First-principles data

formula; symmetry; functional; result
alpha-Cu3(AsO4)2; P21/c; r2SCAN+U; Curie–Weiss temperature -44 K
Bi3O2Se3; I4/mmm; hybrid DFT (HSE06); "computed smallest direct band-gap energy E_g,dir 0.91 eV; computed E_gap with SO coupling 0.38 eV; computed minimum direct band gap with spin-orbit coupling 0.38 eV"
VAl8; I4/mmm; DFT (r2SCAN); (ρλ)_max (worst transport axis) 19.3 ×10⁻¹⁶ Ω m²
V2O3F3; P1; r2SCAN+U; E_f -2.67 eV/atom
LaMgAuGa2; Imm2; DFT (r2SCAN); "imaginary part of the dielectric constant due to interband transitions at 0.5 eV 31; imaginary part of the dielectric constant due to interband transitions at 0.75 eV 29; imaginary part of the dielectric constant due to interband transitions at 1 eV 34; imaginary part of the dielectric constant due to interband transitions at 1.25 eV 27; imaginary part of the dielectric constant due to interband transitions at 1.5 eV 21; imaginary part of the dielectric constant due to interband transitions at 2 eV 24"
ThRu3C; Pm-3m; DFT (r2SCAN); "stiffness matrix element C11 408 GPa; stiffness matrix element C12 149 GPa; stiffness matrix element C44 100 GPa"
AgRhF6; Fm-3m; DFT (r2SCAN); "EFG V_zz (Ag) -1.52 ×10²¹ V/m²; (V_xx − V_yy)/V_zz at the Ag site 0.00; EFG V_zz (Rh) -22.9 ×10²¹ V/m²; (V_xx − V_yy)/V_zz at the Rh site 0.00; EFG V_zz (F) 19.3 ×10²¹ V/m²; (V_xx − V_yy)/V_zz at the F site 0.29"
Rb4CePa3O12; Im-3m; DFT (r2SCAN); "free-carrier plasma energy without interband screening 2.00 eV; lowest bulk plasmon energy 0.94 eV; transparency bandwidth above the plasmon resonance 0.60 eV; solar absorptance of an opaque sample 83 %; visible light transmittance of a 10 nm film 96 %; ⟨ε_2^inter⟩ (800–2500 nm) 0.23"